Calculated properties

We ran ωB97M-V/SMD//B3LYP-D4 with no outer waters on [V(NH3)(OH)(H2O)4]²⁺(aq) (six-coordinate octahedral, total spin 1) and found that its HOMO energy is -9.856 eV, its LUMO energy (may be a diffuse state) is -0.109 eV, its continuum solvation energy is -930.2 kJ/mol and its dipole moment (about the center of mass) is 6.78 D.
We ran ωB97M-V/SMD//B3LYP-D4 with no outer waters on the aqueous [As(H2PO4)2(OH)4]⁻ ion (octahedral, singlet, ligand bound by 2 phosphoryl O, protonated at phosphoryl O ×4; ligand, in any protonation state: phosphate) and found that its HOMO energy is -10.744 eV, its LUMO energy (may be a diffuse state) is 0.482 eV, its continuum solvation energy is -309.1 kJ/mol and its dipole moment (about the center of mass) is 16.75 D.
When aqueous [Ce(HO2)(O2)(H2O)5]⁺ (roughly capped square antiprismatic, singlet, ligand bound by 3 O and 1 OH, protonated at coordinated O; ligand, in any protonation state: peroxide) is calculated with ωB97M-V/SMD//B3LYP-D4 with no outer waters, the HOMO energy is -8.957 eV, the LUMO energy (may be a diffuse state) is -0.464 eV, the continuum solvation energy is -459.9 kJ/mol and the dipole moment (about the center of mass) is 13.40 D.
We ran ωB97M-V/SMD//B3LYP-D4 with no outer waters on aqueous [Ga(C5H8NO2)(H2O)4]²⁺ (octahedral, singlet, ligand bound by 1 amine N and 1 carboxyl O; ligand, in any protonation state: L-prolinate) and found that its HOMO energy is -10.414 eV, its LUMO energy (may be a diffuse state) is 0.263 eV, its continuum solvation energy is -1037.0 kJ/mol and its dipole moment (about the center of mass) is 23.63 D.
When [Cd(C2H7NO)(OH)(H2O)4]⁺ in aqueous solution (octahedral, singlet, ligand bound by 1 amine N, protonated at alcohol O; ligand, in any protonation state: ethanolamine) is calculated with ωB97M-V/SMD//B3LYP-D4 with no outer waters, the HOMO energy is -9.807 eV, the LUMO energy (may be a diffuse state) is 0.445 eV, the continuum solvation energy is -348.7 kJ/mol and the dipole moment (about the center of mass) is 12.37 D.
We ran ωB97M-V/SMD//B3LYP-D4 with no outer waters on [Fe(C3H4N2)2(OH)(H2O)3]²⁺(aq) (octahedral, sextet, ligand bound by 2 ring N, protonated at ring N ×2; ligand, in any protonation state: imidazole) and found that its HOMO energy is -9.470 eV, its LUMO energy (may be a diffuse state) is -1.288 eV, its continuum solvation energy is -762.6 kJ/mol and its dipole moment (about the center of mass) is 7.24 D.
We ran ωB97M-V/SMD//B3LYP-D4 with no outer waters on aqueous-phase [Zn(CH2N5)(OH)(H2O)3] (distorted trigonal bipyramidal, singlet, ligand bound by 1 ring N; ligand, in any protonation state: 5-aminotetrazolate) and found that its HOMO energy is -9.347 eV, its LUMO energy (may be a diffuse state) is 0.593 eV, its continuum solvation energy is -162.2 kJ/mol and its dipole moment is 9.75 D.
We ran ωB97M-V/SMD//B3LYP-D4 with no outer waters on the aqueous [WCl(OH)4(H2O)]⁻ ion (six-coordinate octahedral, total spin 1) and found that its HOMO energy is -6.899 eV, its LUMO energy (may be a diffuse state) is 0.693 eV, its continuum solvation energy is -315.4 kJ/mol and its dipole moment (about the center of mass) is 7.64 D.
When aqueous-phase [VO(SO4)(H2O)4] (distorted octahedral, doublet, ligand bound by 1 sulfuryl O; ligand, in any protonation state: sulfate) is calculated with ωB97M-V/SMD//B3LYP-D4 with no outer waters, the HOMO energy is -10.035 eV, the LUMO energy (may be a diffuse state) is 0.159 eV, the continuum solvation energy is -304.6 kJ/mol and the dipole moment is 25.62 D.
When the aqueous [Sc(C6H5O7)(OH)(H2O)3]⁻ ion (distorted capped trigonal prismatic, singlet, ligand bound by 1 alcohol OH and 2 carboxyl O, protonated at coordinated alcohol O; ligand, in any protonation state: citrate) is calculated with ωB97M-V/SMD//B3LYP-D4 with no outer waters, the HOMO energy is -9.684 eV, the LUMO energy (may be a diffuse state) is 0.590 eV, the continuum solvation energy is -422.0 kJ/mol and the dipole moment (about the center of mass) is 20.53 D.
We ran ωB97M-V/SMD//B3LYP-D4 with no outer waters on [Au(C2H3O2)2(H2O)2]⁺ in aqueous solution (square planar, singlet, ligand bound by 2 carboxyl O; ligand, in any protonation state: acetate) and found that its HOMO energy is -11.232 eV, its LUMO energy (may be a diffuse state) is -2.085 eV, its continuum solvation energy is -293.9 kJ/mol and its dipole moment (about the center of mass) is 4.64 D.
When [Ti(C2H8O7P2)(OH)2(H2O)2]²⁺(aq) (octahedral, singlet, ligand bound by 2 phosphoryl O, protonated at alcohol O and phosphoryl O ×4; ligand, in any protonation state: 1-hydroxyethane-1,1-diphosphonate) is calculated with ωB97M-V/SMD//B3LYP-D4 with no outer waters, the HOMO energy is -11.119 eV, the LUMO energy (may be a diffuse state) is -0.450 eV, the continuum solvation energy is -847.9 kJ/mol and the dipole moment (about the center of mass) is 2.85 D.